DFT results

Within transition-state theory on r2SCAN+rVV10, Mo(C6H6)2 adsorbed on a full inhibitor layer of acetic acid (bound by AcOH + NH2* → C2H3O2* + NH3; 4.3 per nm²), less one molecule per cell, on amorphous Si3N4 with 4.3 NH2 and 4.3 NH per nm² (1.16 nm² cell, gas at 10 Pa) (remark: not checked against measurements; a structure isn't fully relaxed; one patch of a glass that a learned potential made; the slab has a lower form; with estimated vibrations) is found to have a log10 of the equilibrium fractional coverage by the intact molecule at 250 °C, ignoring reactions of -5.4.
Tetrakis(dimethylamido)hafnium adsorbed on a full inhibitor layer of bis(dimethylamino)dimethylsilane (bound by SiMe2(NMe2)2 + H* → SiC4H12N* + C2H7N; 2.1 per nm²) on a-SiO2 with an OH site density of 4.1 sites/nm² (1.45 nm² supercell, gas pressure 10 Pa) was studied in transition-state theory on ωB97M-V//r2SCAN+rVV10 (remark: not checked against measurements; one patch of a glass that a learned potential made; the slab has a lower form; with estimated vibrations), where its log10 of the equilibrium fractional coverage by the intact molecule at 250 °C, ignoring reactions equals -7.9.
Within transition-state theory on ωB97M-V//r2SCAN+rVV10, (cyclopentadienyl)tris(dimethylamido)hafnium adsorbed on a full inhibitor layer of pivalic acid (bound by tBuCOOH + OH* → C5H9O2* + H2O; 3.3 per nm²) on a-HfO2 with an OH site density of 6.7 sites/nm² (1.19 nm² supercell, gas pressure 10 Pa) (remark: not checked against measurements; one patch of a glass that a learned potential made; with estimated vibrations) is found to have a log10 of the equilibrium fractional coverage by the intact molecule at 250 °C, ignoring reactions of -8.7.
MoO2Cl2 adsorbed on a full inhibitor layer of bis(dimethylamino)dimethylsilane (bound by SiMe2(NMe2)2 → SiC6H17N2* + ½ H2; 1.9 per nm²) on bare Ru(0001) (1.57 nm² cell, gas at 10 Pa) was studied in transition-state theory on r2SCAN+rVV10 (remark: not checked against measurements; it binds more strongly between the inhibitors; the adsorbed precursor is ionized, so this holds only at about one per cell; with estimated vibrations), where its log10 of the equilibrium fractional coverage by the intact molecule at 400 °C, ignoring reactions equals -5.0.
Within transition-state theory on optB88-vdW//r2SCAN+rVV10, MoCl5 adsorbed on a full inhibitor layer of dichlorodimethylsilane (bound by SiMe2Cl2 → SiC2H6* + 2 Cl*; 2.0 per nm²) on clean (110) facet of W (1.48 nm² supercell, gas pressure 10 Pa) (remark: not checked against measurements; the inhibitors move aside, over an unknown barrier; with estimated vibrations) is found to have a log10 of the equilibrium fractional coverage by the intact molecule at 400 °C, ignoring reactions of 0.0.
Within transition-state theory on HSE06-D3(BJ)//r2SCAN+rVV10, dicarbonyl(methylcyclopentadienyl)(nitrosyl)molybdenum adsorbed on a full inhibitor layer of acetic acid (bound by AcOH + OH* → C2H3O2* + H2O; 5.4 per nm²) on a-Al2O3 with an OH site density of 7.2 sites/nm² (1.11 nm² supercell, gas pressure 10 Pa) (remark: not checked against measurements; one patch of a glass that a learned potential made; the reference layer relaxed to a lower form; the slab has a lower form; with estimated vibrations) is found to have a log10 of the equilibrium fractional coverage by the intact molecule at 250 °C, ignoring reactions of -8.6.
Tetrakis(dimethylamido)hafnium adsorbed on a full inhibitor layer of butylphosphonic acid (bound by BuPO3H2 → PC4H10O3* + ½ H2; 5.4 per nm²), less one molecule per cell, on clean (111) facet of Cu (1.48 nm² supercell, gas pressure 10 Pa) was studied in transition-state theory on optB88-vdW//r2SCAN+rVV10 (remark: not checked against measurements; the reference layer relaxed to a lower form; with estimated vibrations), where its log10 of the equilibrium fractional coverage by the intact molecule at 250 °C, ignoring reactions equals -8.9.
HfCl4 adsorbed on a full inhibitor layer of acetic acid (bound by AcOH → C2H3O2* + ½ H2; 5.6 per nm²) on bare TiN(100) (1.78 nm² cell, gas at 10 Pa) was studied in transition-state theory on optB88-vdW//r2SCAN+rVV10 (remark: not checked against measurements; with estimated vibrations), where its log10 of the equilibrium fractional coverage by the intact molecule at 250 °C, ignoring reactions equals -8.8.
Chlorotrimethylsilane adsorbed on clean (110) facet of Mo (1.12 nm² supercell, gas pressure 10 Pa) was studied in transition-state theory on optB88-vdW//r2SCAN+rVV10 (remark: not checked against measurements), where its log10 of the equilibrium fractional coverage by the intact molecule at 250 °C, ignoring reactions equals -4.9.